Calculations on Bi substituting for Si in ZrFe2Si [Fm-3m] (1 in 8) with DFT-LDA (remark: doubtful) yield a total spin magnetic moment of the cell of 0.000 μ_B and a largest on-site spin moment of 0.000 μ_B.
Calculations on a neutral As-on-In antisite (site 3 of 7) in In7PAs4Sb2 [R3m] (42-atom cell) with DFT (PBEsol) (remark: doubtful: it relaxed to a cell whose proportions differ from the given one's by over 8%) yield a total spin magnetic moment of the cell of 0.110 μ_B and a largest on-site spin moment of 0.018 μ_B.
Calculations on Y substituting for Ca in PbFCl-type CaHCl [P4/nmm] (1 in 8) with DFT (PBEsol) (remark: doubtful: the moment doesn't fit the electron count, so bands are partly filled on this k-mesh) yield a total spin magnetic moment of the cell of 0.778 μ_B and a largest on-site spin moment of 0.154 μ_B.
Calculations on Si substituting for As in Li4BaAs2 [R-3m] (1 in 14) with r²SCAN+D3(BJ) (remark: doubtful: the moment doesn't fit the electron count, so bands are partly filled on this k-mesh) yield a total spin magnetic moment of the cell of 0.852 μ_B and a largest on-site spin moment of 0.222 μ_B.
Calculations on a neutral In-site vacancy (site 4 of 5) in In5AlN5As [P3m1] (supercell size: 36 atoms) with r2SCAN meta-GGA (remark: doubtful: a label or description may not fit the structure that was computed) yield a total spin magnetic moment of the cell of 0.123 μ_B and a largest on-site spin moment of 0.021 μ_B.
Calculations on a S substitutional on O (site 3 of 4) in K6CuSi2O8 [P-1] (x_S = 6.25%) with DFT (PBEsol) yield a total spin magnetic moment of the cell of 2 μ_B and a largest on-site spin moment of 0.538 μ_B.
With DFT (PBEsol), we obtain for a Ni substitutional on Cr in NaCrSe2 [P-3m1] (1 out of 9) a total spin magnetic moment of the cell of 25 μ_B and a largest on-site spin moment of 2.927 μ_B.
With DFT (PBEsol), we obtain for a vanadium substitutional on Si (site 1 of 3) in ordered Si0.5Ge0.5 [P6_3mc] (1 out of 18) (remark: doubtful: the moment doesn't fit the electron count, so bands are partly filled on this k-mesh) a total spin magnetic moment of the cell of 1.454 μ_B and a largest on-site spin moment of 1.460 μ_B.
Calculations on a neutral Rh vacancy in Ba3Rh2BiO9 [P-3m1] (30-atom cell) with TM (remark: doubtful: the moment doesn't fit the electron count, so bands are partly filled on this k-mesh) yield a total spin magnetic moment of the cell of 6.786 μ_B and a largest on-site spin moment of 1.338 μ_B.
With DD-RSH-CAM, we obtain for a Fe substitutional on B in zinc-blende BP [F-43m] (1 out of 27) a total spin magnetic moment of the cell of 1 μ_B and a largest on-site spin moment of 2.022 μ_B.
Calculations on Sc substituting for Sn in La2Sn2O7 [Fd-3m] (1 in 8) with r2SCAN meta-GGA yield a total spin magnetic moment of the cell of 1 μ_B and a largest on-site spin moment of 0.089 μ_B.
Calculations on B substituting for C (site 2 of 2) in Si8C7Ge [F-43m] (1 in 28) with r²SCAN+D3(BJ) (remark: doubtful) yield a total spin magnetic moment of the cell of 0.250 μ_B and a largest on-site spin moment of 0.020 μ_B.
With HSE06 hybrid DFT, we obtain for a neutral K vacancy in KInTe2 [I4/mcm] (32-atom cell) (remark: doubtful) a total spin magnetic moment of the cell of 1 μ_B.
With r2SCAN meta-GGA, we obtain for Pd substituting for Ca in Ca2Al2O5 [Ima2] (12.5% Pd) a total spin magnetic moment of the cell of 2 μ_B and a largest on-site spin moment of 1.303 μ_B.
Calculations on As substituting for S (site 1 of 3) in La3MnGaS7 [P63] (1 in 14) with r2SCAN meta-GGA (remark: not the ground state) yield a total spin magnetic moment of the cell of 9 μ_B and a largest on-site spin moment of 4.266 μ_B.
With DFT-LDA, we obtain for a Zn substitutional on Sc in scheelite ScVO4 (1 out of 10) (remark: doubtful) a total spin magnetic moment of the cell of 0.460 μ_B and a largest on-site spin moment of 0.021 μ_B.
With r²SCAN+rVV10, we obtain for a Sn substitutional on vanadium in Ca3VN3 [Cmcm] (1 out of 4) a total spin magnetic moment of the cell of 1 μ_B and a largest on-site spin moment of 0.119 μ_B.
With rMS-RPBEl, we obtain for a Mn substitutional on In in rock-salt InAs (1 out of 16) (remark: doubtful) a total spin magnetic moment of the cell of 2.343 μ_B.
With DFT (PBEsol), we obtain for Sn substituting for Nb in rhombohedral KNbO3 [R3m] (1 in 7) a total spin magnetic moment of the cell of 0.959 μ_B and a largest on-site spin moment of 0.068 μ_B.
With PBEsol+U, we obtain for Ru substituting for Cu in Cu2O [Pn-3m] (1 in 16) a total spin magnetic moment of the cell of 2.97 μ_B and a largest on-site spin moment of 1.808 μ_B.
With AM05, we obtain for a neutral P vacancy in CsCaP [P4/nmm] (48-atom cell) (remark: doubtful) a total spin magnetic moment of the cell of 0.000 μ_B and a largest on-site spin moment of 0.000 μ_B.
Calculations on a Te substitutional on At (site 1 of 2) in LaFAt2 [R3m] (1 out of 14) with r2SCAN meta-GGA yield a total spin magnetic moment of the cell of 1 μ_B and a largest on-site spin moment of 0.517 μ_B.
With HSE06 hybrid DFT, we obtain for an O substitutional on F in MgVF6 [R-3] (1 out of 24) a total spin magnetic moment of the cell of 3 μ_B and a largest on-site spin moment of 0.830 μ_B.
With DFT (PBEsol), we obtain for a Bi substitutional on Te in Ba6S5Te [C2/m] (1 out of 4) a total spin magnetic moment of the cell of 1 μ_B and a largest on-site spin moment of 0.508 μ_B.